First-principles data

Task: estimate the r²SCAN result for CuGaLa (C2/m, No. 12) (remark: metallic, and in good metals electrons carry most of the heat).
Answer: electronic thermal conductivity from the Wiedemann–Franz law at 300 K 11 W/mK, Pugh ratio (K/G) 2.20, longitudinal speed of sound 3.67 km s⁻¹, S-wave velocity VS 1.95 km s⁻¹, average sound velocity 2.18 km s⁻¹, θD 234 K and minimum phonon thermal conductivity 0.54 W/mK